Calculated properties

r2SCAN gives Pt6AlSn5 in P-62m a shear modulus of 45 GPa and an elastic modulus (E) of 124 GPa. r2SCAN predicts that EuIn2Ga8HfF36 in C2 has a shear modulus of 29 GPa and an elastic modulus (E) of 64 GPa. r2SCAN gives SrAl3Si in P4/nmm a shear modulus of 28 GPa and an elastic modulus (E) of 72 GPa. r2SCAN+rVV10 predicts that Rb2MgSiTe2Se2 in #18 has a shear modulus of 13 GPa and an elastic modulus (E) of 33 GPa. r2SCAN+rVV10 predicts that BaCdSiTe4 in #125 has a shear modulus of 11 GPa and an elastic modulus (E) of 27 GPa. r2SCAN+U predicts that Cs9K3Mn2W4O24 in P-1 has a shear modulus of 12 GPa and an elastic modulus (E) of 32 GPa. r2SCAN gives SrSc39O5N35 in #83 a shear modulus of 159 GPa and an elastic modulus (E) of 379 GPa. r2SCAN gives LiAg3Ti2O6 in #12 a shear modulus of 39 GPa and an elastic modulus (E) of 105 GPa. r2SCAN+U+rVV10 predicts that Sr2Ti6O13 in #12 has a shear modulus of 64 GPa and an elastic modulus (E) of 167 GPa. r2SCAN predicts that Ra2CeRuO6 in Fm-3m has a shear modulus of 68 GPa and an elastic modulus (E) of 177 GPa. r2SCAN predicts that Zr3Ag2Al in #123 has a shear modulus of 39 GPa and an elastic modulus (E) of 104 GPa. r2SCAN predicts that Ba2BiVO6 in Cmc21 has a shear modulus of 17 GPa and an elastic modulus (E) of 45 GPa. r2SCAN gives Cd2HfSiO6 in P21/c a shear modulus of 111 GPa and an elastic modulus (E) of 287 GPa. r2SCAN+rVV10 predicts that Zr2TeS3 in #164 has a shear modulus of 22 GPa and an elastic modulus (E) of 53 GPa. r2SCAN predicts that Ag8As in #139 has a shear modulus of 24 GPa and an elastic modulus (E) of 68 GPa. r2SCAN gives Ti3Au2C2 in P-3m1 a shear modulus of 69 GPa and an elastic modulus (E) of 181 GPa. r2SCAN gives Ta3Ru8Sn5 in Cmmm a shear modulus of 85 GPa and an elastic modulus (E) of 227 GPa. r2SCAN gives CaY3CuAu3Si4 in #187 a shear modulus of 45 GPa and an elastic modulus (E) of 115 GPa. r2SCAN predicts that wurtzite-derived orthorhombic ZnSnN2 in #33 has a shear modulus of 70 GPa and an elastic modulus (E) of 183 GPa. r2SCAN predicts that Si2HCl in P3m1 has a shear modulus of 13 GPa and an elastic modulus (E) of 33 GPa. r2SCAN gives MgPtIn in F-43m a shear modulus of 24 GPa and an elastic modulus (E) of 67 GPa. r2SCAN gives CuAuAl2O4 in #187 a shear modulus of 82 GPa and an elastic modulus (E) of 216 GPa. r2SCAN gives CuNi2Se6 in #14 a shear modulus of 44 GPa and an elastic modulus (E) of 110 GPa. r2SCAN+rVV10 predicts that HfSnSe4 in Pmc21 has a shear modulus of 18 GPa and an elastic modulus (E) of 45 GPa. r2SCAN gives Cd3(BO3)N in R3m a shear modulus of 32 GPa and an elastic modulus (E) of 87 GPa. r2SCAN predicts that CsLaRu4As4 in #65 has a shear modulus of 36 GPa and an elastic modulus (E) of 96 GPa. PBEsol gives ScTi2O4 in Cmmm a shear modulus of 106 GPa and an elastic modulus (E) of 266 GPa. r2SCAN+rVV10 gives InGa3N4 in I-42m a shear modulus of 93 GPa and an elastic modulus (E) of 238 GPa. r2SCAN+rVV10 predicts that NiAsSe in #31 has a shear modulus of 54 GPa and an elastic modulus (E) of 141 GPa. r2SCAN gives Zr4O6(OH)4·H2O in Cc a shear modulus of 34 GPa and an elastic modulus (E) of 87 GPa. r2SCAN predicts that Pt2Cu3 in #166 has a shear modulus of 79 GPa and an elastic modulus (E) of 210 GPa. r2SCAN+U gives alpha-Mn2GeO4 a shear modulus of 47 GPa and an elastic modulus (E) of 124 GPa.